DFT-r2SCAN gives FeCo$_{2}$ (space group I4/mmm) a largest atomic moment of 2.99 μB, a magnetisation of 2.26 T, a size of the spin polarisation at Fermi level of 58 % and a lead of parallel spins over the best other order of 239 meV per magnetic atom.
DFT-r2SCAN predicts that Ba$_{2}$CuWO$_{6}$ (space group I4/mmm) has a density of 7.61 g/cm³, an energy above competing phases of 12 meV/atom and a cohesive energy of 5.80 eV/atom.
DFT-r2SCAN predicts that CuNiSc4S8 (space group F-43m) has an energy of formation of -1.6 eV/atom.
r²SCAN+rVV10 gives K$_{2}$Na$_{4}$(O$_{2}$)$_{3}$ (space group Pbca) an energy of formation of -1.2 eV/atom.
DD-RSH-CAM with spin-orbit coupling gives ordered Ga$_{0.75}$Al$_{0.25}$Sb (space group P-43m) a computed excess of the least direct gap over the band gap by DD-RSH-CAM of 0.09 eV.
HSE06 with spin-orbit coupling where it matters, over all directions gives PtTiS$_{4}$ (space group P-3m1) (carriers: electrons) a mean electron mass of 0.84 m_e.
r²SCAN+rVV10 gives Rb$_{3}$Al$_{2}$H$_{3}$F$_{6}$ (space group P6$_{3}$/m) a volume of 22 Å³/atom.
DFT-HSE06 gives Ho2MgGeO6 (space group P21/c) a volume of 11 Å³/atom.
r²SCAN+rVV10 gives ordered Sn$_{0.5}$Ge$_{0.5}$F$_{4}$ (space group C2/m) a shear modulus of 22 GPa and a Young's modulus of 53 GPa.
DFT-HSE06 gives thallium(I) tungstate (Tl$_{2}$WO$_{4}$) (space group C222$_{1}$) a computed band gap of 4.0 eV.
G₀W₀@r²SCAN predicts that zinc diselenite (ZnSe$_{2}$O$_{5}$) (space group Pbcn) (start: r²SCAN) has a least direct gap by G0W0 from r2SCAN of 5.28 eV and an excess of the least direct gap over the band gap by G0W0 from r2SCAN of 0.00 eV.
DFT-r2SCAN predicts that V$_{4}$Au$_{2}$C$_{3}$ (space group P-6m2) has an energy of formation of -0.5 eV/atom.